First-principles data

According to DFT-HSE06, a carbon-on-oxygen substitution next to a zirconium-on-hafnium substitution in hafnium oxide (space group Pca2<sub>1</sub>) (charge +1, spin 1/2, on the O site with 4 Hf at a mean 2.18 Å, about C1 symmetry, nucleus: Hf with 6 O at 2.05 to 2.24 Å and 1 C at 2.36 Å, 2.36 Å from the atom with the most spin) (remark: the electron may be partly the host's own; the isotropic part lacks core polarization) has an isotropic ¹⁷⁷Hf hyperfine coupling a of 79.1 MHz and an axial ¹⁷⁷Hf hyperfine coupling b (A∥ = a + 2b) of 7.99 MHz.

According to r²SCAN on HSE06 geometries, a fluorine-on-oxygen substitution next to a nitrogen-on-oxygen substitution in HZO (space group Pc) (polar orthorhombic phase, Hf and Zr in alternate (001) planes, charge -1, spin 1/2, on the O site with 1 Hf and 2 Zr at a mean 2.11 Å and the O site with 2 Hf and 2 Zr at a mean 2.19 Å, about C1 symmetry, nucleus: Hf with 7 O at 2.05 to 2.26 Å, 3.24 Å from the atom with the most spin) (remark: hardly checked against measurements for such a metal; the isotropic part lacks core polarization) has an isotropic ¹⁷⁷Hf hyperfine coupling a of -12.7 MHz and an axial ¹⁷⁷Hf hyperfine coupling b (A∥ = a + 2b) of 2.50 MHz.